RPBE//rev-vdW-DF2 run on splitting of chemisorbed SiH3Br into adsorbed SiH3 and a bromine adatom on Si-terminated MoSi2(112) with the tetragonal structure (remark: not checked against measurements) finished: reaction energy (each species adsorbed separately) = -1.27 eV
optB88-vdW//rev-vdW-DF2 run on CH3N(C)CH2CO* dissociation into CH3N(C)CH2* and CO* on Ni(111) (remark: not checked against measurements) finished: reaction energy (each species adsorbed separately) = -0.40 eV
optB88-vdW//r²SCAN+rVV10 run on pristine Ru(0001), reaction [C5H14NSi]* + Hf(NMe2)4 → NMe2* + [C5H14NSi]Hf(NMe2)3* (Hf(NMe2)4 = tetrakis(dimethylamido)hafnium) at a full inhibitor layer of (dimethylamino)trimethylsilane (bound by SiMe3(NMe2) → SiC5H14N* + ½ H2; 1.9 per nm²), cell footprint 1.57 nm² (remark: not checked against measurements) finished: reaction energy (from the separated reactants to the adsorbed products) = 0.13 eV
RPBE//rev-vdW-DF2 run on reaction Mo(CH3NCH2)(N(CH3)2)* → Mo(N(CH3)2)* + CH3NCH2* on Mo(111) (remark: this method puts whole depositions too far uphill) finished: reaction energy (each species adsorbed separately) = -0.04 eV